Simulation summary

formula & case & method & result \\
\hline
the intermediate in the aqueous cleavage of the Si-O bond of Si(OH)-O at a corner of the cage Si4O6, whose other corners bear H (a cluster model of SiO2) by OH⁻ & 3 further explicit waters, etchant at 1 mol/L, associative path; at this point: adduct & B3LYP-D4/C-PCM & internuclear distance of the scissile Si–O bond to the leaving group 1.729 Å \\
intermediate in the aqueous cleavage of the Si-O bond of Si-OH at a corner of the cube Si8O12, whose other corners bear H (a cluster model of SiO2) by HF2⁻ & 3 further explicit waters, etchant at 1 mol/L, associative path; at this point: adduct & B3LYP-D4/C-PCM & internuclear distance of the scissile Si–O bond to the leaving group 1.774 Å; Si–F bond distance (new bond) 1.826 Å; angle between the newly bound group and the leaving group at the reaction center 179 degrees \\
first transition state in the aqueous cleavage of the Si-O bond of Si(OH)3-OH by HF & 3 further explicit waters, etchant at 1 mol/L, associative path; at this point: Si-F forms & B3LYP-D4/C-PCM & internuclear distance of the scissile Si–O bond to the leaving group 1.663 Å; abs(ν$_{imag}$) 197 cm⁻¹; silicon–fluorine separation along the forming bond 2.204 Å; forming bond–leaving group bond angle 81 degrees \\
second transition state in the aqueous cleavage of the Si-O bond of Si(NH2)3-OSiH3 (a cluster model of silicon oxynitride) by water (helped by H3PO4) & 3 further explicit waters, etchant at 1 mol/L, associative path; at this point: H transfer & B3LYP-D4/C-PCM & internuclear distance of the scissile Si–O bond to the leaving group 1.705 Å; abs(ν$_{imag}$) 849 cm⁻¹ \\
second intermediate in the aqueous cleavage of the Si-O bond of Si(OH)2F-OSiH3 (a cluster model of SiO2) by HF with acetic acid & 3 further explicit waters, etchant at 1 mol/L, its parts already together, associative path; at this point: adduct & B3LYP-D4/C-PCM & internuclear distance of the scissile Si–O bond to the leaving group 1.907 Å \\
the third intermediate in the aqueous cleavage of the Si-O bond of Si(OH)F2-OSiH3 (a cluster model of SiO2) by NH2OH (by its O) & 3 further explicit waters, etchant at 1 mol/L, associative path; at this point: adduct & B3LYP-D4/C-PCM & internuclear distance of the scissile Si–O bond to the leaving group 1.928 Å \\
Si(OH)$_2$F–OSi(OH)$_3$ in aqueous solution & reactant state, dash marks the bond to be attacked & B3LYP-D4/C-PCM & internuclear distance of the scissile Si–O bond to the leaving group 1.609 Å \\
third transition state in the aqueous cleavage of the Si-O bond of SiF3-OAs(OH)2 (a cluster model of arsenic-doped oxide) by water & 3 further explicit waters, in pure water, associative path; at this point: H transfer & B3LYP-D4/C-PCM & internuclear distance of the scissile Si–O bond to the leaving group 1.709 Å; abs(ν$_{imag}$) 488 cm⁻¹ \\